LiInTeS (space group Cc) | r2SCAN+rVV10 | absolute value of the nuclear quadrupole coupling constant of indium 18.8 MHz | highest In NQR frequency 3.11 MHz | main component Vzz of the EFG tensor at Te -38.7 ×10²¹ V/m² | EFG asymmetry (Te) 0.53 | main component Vzz of the EFG tensor at S -9.65 ×10²¹ V/m² | EFG asymmetry (S) 0.87
Sr2MgNi3As4 (space group P-4m2) | r2SCAN meta-GGA | reflectivity at 450 nm 33 % | reflectivity at 550 nm 22 % | reflectivity at 633 nm 31 % | reflectivity at 650 nm 35 %
Cu3SnSeS3 (space group Cm) | r2SCAN meta-GGA | modulus of elasticity in shear 27.7 GPa | elastic modulus 74.3 GPa | negative ratio of transverse to axial strain 0.34 | ρ_calc 5.04 g/cm³ | bulk modulus 77.3 GPa | universal anisotropy index (5G_V/GR + KV/KR − 6) 0.99
AuAsO4 (space group I-4) | r2SCAN meta-GGA | modulus of elasticity in shear 36.9 GPa | elastic modulus 91.2 GPa | negative ratio of transverse to axial strain 0.24 | ρ_calc 6.85 g/cm³ | bulk modulus 54.8 GPa | universal anisotropy index (5G_V/GR + KV/KR − 6) 2.7